Calculated properties

We ran r2SCAN on LaAu3Zn5 (Pnma) and found that its density is 10.66 g/cm³, its energy above competing phases is 3 meV/atom and its states at Fermi level is 0.42 per eV per atom.

When ZrNbO4 (P-1) is calculated with r2SCAN, the density is 6.02 g/cm³, the energy above competing phases is 43 meV/atom, the cohesive energy is 7.14 eV/atom and the states at Fermi level is 0.08 per eV per atom.

When IrAg (P-3m1) is calculated with r2SCAN, the density is 16.10 g/cm³, the energy above competing phases is 45 meV/atom, the cohesive energy is 4.95 eV/atom and the states at Fermi level is 0.58 per eV per atom.

We ran r2SCAN+rVV10 on BiGeSe4 (Pbcn) and found that its density is 5.96 g/cm³, its energy above competing phases is 17 meV/atom and its cohesive energy is 3.22 eV/atom.

We ran r2SCAN+rVV10 on NaBiHg4Se3 (P-43m) and found that its density is 7.84 g/cm³, its energy above competing phases is 260 meV/atom, its cohesive energy is 1.82 eV/atom and its states at Fermi level is 0.02 per eV per atom.

When LiMg3BiTe2 (Pmn2_1) is calculated with r2SCAN+rVV10, the density is 4.28 g/cm³, the energy above competing phases is 21 meV/atom and the cohesive energy is 2.88 eV/atom.

When Zn3AlCrN4 (R3m) is calculated with r2SCAN, the density is 5.17 g/cm³, the energy above competing phases is 205 meV/atom, the cohesive energy is 3.79 eV/atom and the states at Fermi level is 0.07 per eV per atom.

When Hf3Te5 (P-1) is calculated with r2SCAN+rVV10, the density is 8.51 g/cm³, the energy above competing phases is 0 meV/atom, the cohesive energy is 5.02 eV/atom and the states at Fermi level is 0.44 per eV per atom.

When BaMo2O6 (P-1) is calculated with r2SCAN, the density is 5.37 g/cm³, the energy above competing phases is 68 meV/atom, the cohesive energy is 5.85 eV/atom and the states at Fermi level is 0.12 per eV per atom.

When LaMo4Sb12 (Im-3) is calculated with r2SCAN, the density is 7.24 g/cm³, the energy above competing phases is 153 meV/atom, the cohesive energy is 3.38 eV/atom and the states at Fermi level is 0.35 per eV per atom.

We ran r2SCAN on YAl3N4 (Pmn2_1) and found that its density is 4.05 g/cm³, its energy above competing phases is 85 meV/atom and its cohesive energy is 5.88 eV/atom.

In the lab, HfO2 (phase not stated) shows a cohesive energy of 7.98 eV per atom (atomization enthalpy at 298 K, from measured heats, thermochemical cycle). In the lab, HfO2 (tetragonal, P42/nmc) shows a density of 10.1 g/cm³. We ran r2SCAN on HfO2 (P21/m) and found that its density is 10.06 g/cm³ and its cohesive energy is 7.79 eV/atom.

When Sc3Se5 (C2/m) is calculated with r2SCAN+rVV10, the density is 4.57 g/cm³, the energy above competing phases is 55 meV/atom and the cohesive energy is 5.07 eV/atom.

We ran r2SCAN on NbGe6 (P6/mmm) and found that its density is 6.55 g/cm³, its energy above competing phases is 430 meV/atom, its cohesive energy is 3.95 eV/atom and its states at Fermi level is 0.46 per eV per atom.

When YMnO2(BO3) (Pmmn) is calculated with r2SCAN+U, the density is 3.81 g/cm³ and the energy above competing phases is 235 meV/atom.

We ran r2SCAN on NdInVN3 (P4/mmm) and found that its density is 6.85 g/cm³, its energy above competing phases is 158 meV/atom and its states at Fermi level is 0.30 per eV per atom.

When NbAsS5 (P-1) is calculated with r2SCAN+rVV10, the density is 3.57 g/cm³, the energy above competing phases is 59 meV/atom and the cohesive energy is 4.16 eV/atom.

We ran r2SCAN+rVV10 on Zr3Se5 (P-1) (non-spin-polarized) and found that its density is 5.76 g/cm³, its cohesive energy is 5.53 eV/atom and its states at Fermi level is 0.346 per eV per atom.

We ran r2SCAN on InMo3N5 (Cm) and found that its density is 7.62 g/cm³, its energy above competing phases is 64 meV/atom, its cohesive energy is 5.20 eV/atom and its states at Fermi level is 0.16 per eV per atom.

We ran r2SCAN on CuMoO3 (P2_1/m) and found that its density is 5.33 g/cm³, its energy above competing phases is 58 meV/atom, its cohesive energy is 5.22 eV/atom and its states at Fermi level is 0.08 per eV per atom.

When FeIr2Zn (Fm-3m) is calculated with r2SCAN, the density is 15.60 g/cm³, the energy above competing phases is -22 meV/atom, the cohesive energy is 5.34 eV/atom and the states at Fermi level is 0.28 per eV per atom.

Experimentally, Cu2P2O7 (C2/c) has a density of 4.15 g/cm³. We ran r2SCAN+rVV10 on Cu2P2O7 (Cmcm) and found that its density is 4.01 g/cm³, its energy above competing phases is 60 meV/atom and its cohesive energy is 5.00 eV/atom.

We ran r2SCAN+U on Be2VO4 (Cmce) and found that its density is 3.89 g/cm³ and its energy above competing phases is 146 meV/atom.

When Sr2Ge2Si (Cmcm) is calculated with r2SCAN, the density is 4.48 g/cm³, the energy above competing phases is 38 meV/atom, the cohesive energy is 3.75 eV/atom and the states at Fermi level is 0.31 per eV per atom.

When Zr6NS8O33F9 (P1) is calculated with r2SCAN, the density is 2.01 g/cm³, the energy above competing phases is 62 meV/atom and the cohesive energy is 5.14 eV/atom.

When Hf2TeO6 (P21/c) is calculated with r2SCAN+rVV10, the density is 8.60 g/cm³, the energy above competing phases is 24 meV/atom and the cohesive energy is 6.60 eV/atom.

In experiments on Mn3Si (β), the density is 6.6 g/cm³ (high-temperature form). We ran r2SCAN on Mn3Si (P63/mmc) and found that its density is 6.36 g/cm³, its cohesive energy is 3.80 eV/atom and its states at Fermi level is 0.493 per eV per atom.

When Sr4Nb5O15 (C2/m) is calculated with r2SCAN, the density is 5.45 g/cm³, the energy above competing phases is 1 meV/atom, the cohesive energy is 6.54 eV/atom and the states at Fermi level is 0.21 per eV per atom.

When LaTa2NbN6 (P-1) is calculated with r2SCAN+rVV10, the density is 8.06 g/cm³, the energy above competing phases is -36 meV/atom and the cohesive energy is 7.08 eV/atom.

When Mn2Au2Te (P21/m) is calculated with r2SCAN+rVV10, the density is 10.75 g/cm³, the energy above competing phases is 78 meV/atom, the cohesive energy is 3.74 eV/atom and the states at Fermi level is 0.33 per eV per atom.

We ran r2SCAN on Ga2Si2O7 (P-1) and found that its density is 4.22 g/cm³ and its cohesive energy is 5.74 eV/atom.

When Sr2Ga3Si4 (C2/m) is calculated with r2SCAN, the density is 3.91 g/cm³, the energy above competing phases is 79 meV/atom, the cohesive energy is 3.75 eV/atom and the states at Fermi level is 0.30 per eV per atom.